DFT results

Calculations on Co8Ir15Zn9 in P3m1 with DFT (r2SCAN) yield a shear modulus G of 118 GPa and a tensile modulus of 304 GPa.
With DFT-PBEsol, we obtain for HfTi2Ta2C4As in P63/mmc a shear modulus G of 163 GPa and a tensile modulus of 403 GPa.
Calculations on Au1 In15 O24 in C2 with hybrid DFT (HSE06) yield a mean atomic volume of 13 Å³/atom.
Calculations on a (010) slab of B12 C2 Mg1 in Imma with DFT (r2SCAN) yield an E$_{surf}$ of 2.8 J/m2.
With DFT (r2SCAN), we obtain for InAlO3 in Pnma a density of 6.44 g cm⁻³ and an atomisation energy per atom of 5.44 eV atom⁻¹.
With r²SCAN+rVV10, we obtain for Ge in Cmcm an E$_{form}$ of 0.1 eV atom⁻¹.
With DFT (r2SCAN), we obtain for B1 Co1 Ni3 Y1 in P6/mmm (remark: the magnetic order is undecided) a net spin moment of 0.0 Bohr magnetons per atom.
With r²SCANh, we obtain for Ag1 Cd7 In1 Mg23 O32 in Cm an E$_{form}$ of -2.4 eV atom⁻¹.
Calculations on B10 Nd9 Pt26 in I4/mmm with DFT (r2SCAN) yield a mean atomic volume of 16 Å³/atom.
With DFT (r2SCAN), we obtain for a (102) slab of Ac1 As2 Pd2 in I4/mmm an E$_{surf}$ of 0.8 J/m2.
Calculations on Pd27 Rh3 Y10 in I4/m with DFT (r2SCAN) yield a mean atomic volume of 17 Å³/atom.
With DFT (r2SCAN), we obtain for Al32 Co1 N31 in P$\bar{4}$3m a density of 3.31 g cm⁻³, an energy relative to competing phases of 136 meV atom⁻¹ and an atomisation energy per atom of 5.65 eV atom⁻¹.